First-principles data

formula  space group  theory  result
AcBrO8Re2  No. 12  DFT (r2SCAN)  computed smallest same-k valence-to-conduction gap with SOC 2.93 eV
C6H18FeHgN4S5Sb2  No. 2  r2SCAN+rVV10  N 2p PDOS per atom integrated over occupied states 3.7; nitrogen 2p band centre (filled states only, valence band top at zero) -6.90 eV; H 1s PDOS per atom integrated over occupied states 0.6; hydrogen 1s band centre (filled states only, valence band top at zero) -7.13 eV; Hg 5d PDOS per atom integrated over occupied states 9.9; mercury 5d band centre (filled states only, valence band top at zero) -7.31 eV
Br2Cs5H3  No. 12  r2SCAN+rVV10  enthalpy of formation -0.97 eV/atom
AsBiCa2  No. 123  r2SCAN+rVV10  real dielectric function ε1(633 nm) -1.0; imaginary relative permittivity (2nk) at 633 nm 1.8
Fe2SnTi  No. 123  DFT (r2SCAN)  Fe 3d PDOS per atom integrated over occupied states 6.7; DOS-weighted average of E − EF over occupied Fe 3d states -2.62 eV; Ti 3d PDOS per atom integrated over occupied states 3.0; DOS-weighted average of E − EF over occupied Ti 3d states -1.81 eV; Sn 5s PDOS per atom integrated over occupied states 1.4; DOS-weighted average of E − EF over occupied Sn 5s states -8.29 eV
BaYAgS3  C2/m  r2SCAN+rVV10  electric field gradient Vzz at Ag -5.62 ×10²¹ V/m²; asymmetry parameter η of the Ag EFG tensor 0.30; electric field gradient Vzz at Ba 4.11 ×10²¹ V/m²; asymmetry parameter η of the Ba EFG tensor 0.98; abs(CQ) for Ba 23.5 MHz; highest-frequency Ba NQR line 13.5 MHz
Na4PmS8Tb3  No. 166  r2SCAN shifted to the HSE06 gap  refractive index in the long-wavelength limit 2.23; electronic dielectric constant 4.97; real refractive index (589 nm) 2.34; long-wavelength birefringence 0.120; double refraction for 589 nm light 0.149; Abbe no. 15
Fe3SiZr2  No. 194  DFT (r2SCAN)  interband contribution to ε2 at 0.5 eV 50; interband contribution to ε2 at 0.75 eV 45; interband contribution to ε2 at 1 eV 42; interband contribution to ε2 at 1.25 eV 39; interband contribution to ε2 at 1.5 eV 37; interband contribution to ε2 at 2 eV 27
Br2CeI2  No. 15  r2SCAN+rVV10  average Bader volume of Ce 20.0 Å3; average Bader volume of I 46.8 Å3; average Bader volume of Br 41.7 Å3
B6Ge2O16Ra3  No. 2  DFT (r2SCAN)  electric field gradient Vzz at Ge -3.58 ×10²¹ V/m²; asymmetry parameter η of the Ge EFG tensor 0.47; abs(CQ) for Ge 17.0 MHz; highest-frequency Ge NQR line 2.78 MHz
Tl3Ce3InS8  R-3m  r2SCAN+rVV10  abs(m_spin) on Ce (SOC) 0.70 μ_B; total ms (with SOC) 0.66 μB per formula unit
InLa2Pt4Zn3  No. 115  DFT (r2SCAN)  ρλ product along the least favorable axis 20.0 ×10⁻¹⁶ Ω m²